Simulation summary

crystal & space group & system & functional & calculated band-gap energy [eV] & expt. \\
\hline
TlAlSe2 & I4/mcm & - & HSE & 1.10 & - \\
TaMoTe4 & Pmn21 & - & rVV10 & 0.00 & - \\
Nb4CoRh3 & Fmm2 & - & HSE12s+SOC & 0.00 & - \\
barium iridium trioxide(10-10) surface & P63mc & 9.9 Å film & HSE & 0.00 & bulk BaIrO3 (9R, C2/m): optical gap = 0.15 eV (single crystal, approximate, gap opening below the 180 K magnetic transition) \\
NbVO5 & P-1 & - & GW (G₀W₀@r2SCAN) & 3.16 & - \\
MgZn3S2Se2 & Pmm2 & - & MS2 & 2.17 & - \\
Cu3In & I4/mmm & - & BEEF-vdW & 0.00 & - \\
CaNbBi2O8 & Cmmm & (010) surface, 3.6 Å film & HSE & 0.00 & - \\
CsO3Cl & R3m & (11-20) surface, 12.7 Å film & AM05 & 4.91 & - \\
HfTiNi2 & - & (11-20) film, about 8 Å thick (on the ordered crystal's own axes) & HSE & 0.00 & - \\
Mg3Ru & I4/mmm & - & HSE & 0.00 & - \\
Al6AsN5 & P31m & - & r²SCAN & 3.48 & - \\